DFT results

DFT (r2SCAN) gives Pb2GaNbO6 (Amm2) (remark: or more) an electron effective mass in the heaviest direction of 50 m_e. r²SCAN+rVV10 predicts that monoclinic cesium chromium triiodide (C2/c, No. 15) (remark: or more) has an electron effective mass in the heaviest direction of 50 m_e. r²SCAN+rVV10 predicts that monoclinic Tl2LaI5 (P21/m, No. 11) (remark: or more) has an electron effective mass in the heaviest direction of 50 m_e and a hole effective mass in the heaviest direction of 50 m_e. r²SCAN+D4 predicts that tetragonal molybdenum trioxide (I4mm, No. 107) (remark: or more) has an electron effective mass in the heaviest direction of 50 m_e and a hole effective mass in the heaviest direction of 50 m_e.